DFT results

Task: estimate the r2SCAN+rVV10 result for K5Ba2Te3 [R3m, rhombohedral].
Answer: ΔR between polarizations at 633 nm 0 points

Task: estimate the r2SCAN meta-GGA result for Si16C15N [I-43m].
Answer: ΔR between polarizations at 633 nm 0 points, mean imaginary relative permittivity ε″ due to interband transitions in the 800–2500 nm range 0.2, average C_abs/V of a small sphere in water (λ = 700–1350 nm) 16.7 μm² per μm³ and average C_abs/V of a small sphere in water (λ = 400–700 nm) 0.8 μm² per μm³

Task: estimate the r2SCAN meta-GGA result for TeSe [P4/nmm] (wavelength: 633, thickness: 10).
Answer: ΔR between polarizations at 633 nm 33 points

Task: estimate the r2SCAN meta-GGA result for Ag6Al7O12 [P-31m, trigonal].
Answer: ΔR between polarizations at 633 nm 20 points, mean imaginary relative permittivity ε″ due to interband transitions in the 800–2500 nm range 1.8, average C_abs/V of a small sphere in water (λ = 700–1350 nm) 21.1 μm² per μm³ and average C_abs/V of a small sphere in water (λ = 400–700 nm) 8.5 μm² per μm³

Q: What does r2SCAN meta-GGA give for Mg3Ti3O2N4 [P-3m1, trigonal]?
A: The ΔR between polarizations at 633 nm is 34 points, the mean imaginary relative permittivity ε″ due to interband transitions in the 800–2500 nm range is 13.5, the average C_abs/V of a small sphere in water (λ = 700–1350 nm) is 20.8 μm² per μm³ and the average C_abs/V of a small sphere in water (λ = 400–700 nm) is 14.3 μm² per μm³.

Task: estimate the r2SCAN meta-GGA result for K5Te [Pmmn, orthorhombic].
Answer: ΔR between polarizations at 633 nm 10 points, mean imaginary relative permittivity ε″ due to interband transitions in the 800–2500 nm range 7.6, average C_abs/V of a small sphere in water (λ = 700–1350 nm) 40.8 μm² per μm³ and average C_abs/V of a small sphere in water (λ = 400–700 nm) 17.8 μm² per μm³

Task: estimate the r2SCAN meta-GGA result for MgPd2Sn [Fm-3m, cubic].
Answer: ΔR between polarizations at 633 nm 0 points

Task: estimate the r2SCAN meta-GGA result for Sr2La3B24H4 [I4/mmm].
Answer: ΔR between polarizations at 633 nm 5 points, mean imaginary relative permittivity ε″ due to interband transitions in the 800–2500 nm range 10.5, average C_abs/V of a small sphere in water (λ = 700–1350 nm) 24.1 μm² per μm³ and average C_abs/V of a small sphere in water (λ = 400–700 nm) 7.1 μm² per μm³

Q: What does r2SCAN meta-GGA give for Ba3InTa4O12 [Im-3m, cubic]?
A: The ΔR between polarizations at 633 nm is 0 points and the CIELAB a* − b* is 56.

Task: estimate the r2SCAN meta-GGA result for Sr3V2MoO9 [P4/mmm, tetragonal].
Answer: ΔR between polarizations at 633 nm 47 points, mean imaginary relative permittivity ε″ due to interband transitions in the 800–2500 nm range 4.5, average C_abs/V of a small sphere in water (λ = 700–1350 nm) 30.3 μm² per μm³ and average C_abs/V of a small sphere in water (λ = 400–700 nm) 10.1 μm² per μm³

Q: What does r2SCAN meta-GGA give for Ca4InO5 [I4/m, tetragonal]?
A: The ΔR between polarizations at 633 nm is 9 points, the mean imaginary relative permittivity ε″ due to interband transitions in the 800–2500 nm range is 0.0, the average C_abs/V of a small sphere in water (λ = 700–1350 nm) is 15.1 μm² per μm³ and the average C_abs/V of a small sphere in water (λ = 400–700 nm) is 1.1 μm² per μm³.

Task: estimate the r2SCAN meta-GGA result for Y4BiO4Te [P4/mmm].
Answer: ΔR between polarizations at 633 nm 16 points, mean imaginary relative permittivity ε″ due to interband transitions in the 800–2500 nm range 0.8, average C_abs/V of a small sphere in water (λ = 700–1350 nm) 21.0 μm² per μm³ and average C_abs/V of a small sphere in water (λ = 400–700 nm) 1.7 μm² per μm³

Task: estimate the r2SCAN meta-GGA result for Y3Sc4Se8 [R-3m, rhombohedral].
Answer: ΔR between polarizations at 633 nm 3 points, mean imaginary relative permittivity ε″ due to interband transitions in the 800–2500 nm range 5.6, average C_abs/V of a small sphere in water (λ = 700–1350 nm) 28.1 μm² per μm³ and average C_abs/V of a small sphere in water (λ = 400–700 nm) 13.8 μm² per μm³

Task: estimate the r2SCAN meta-GGA result for cubic perovskite SrFeO3.
Answer: ΔR between polarizations at 633 nm 0 points, mean imaginary relative permittivity ε″ due to interband transitions in the 800–2500 nm range 4.2, average C_abs/V of a small sphere in water (λ = 700–1350 nm) 13.0 μm² per μm³ and average C_abs/V of a small sphere in water (λ = 400–700 nm) 24.1 μm² per μm³

Q: What does r2SCAN meta-GGA give for LiCu2Si [Fm-3m, cubic]?
A: The ΔR between polarizations at 633 nm is 0 points and the CIELAB a* − b* is 61.

Task: estimate the r2SCAN meta-GGA result for K3SrSi8 [P6/mmm, hexagonal].
Answer: ΔR between polarizations at 633 nm 42 points and CIELAB a* − b* 52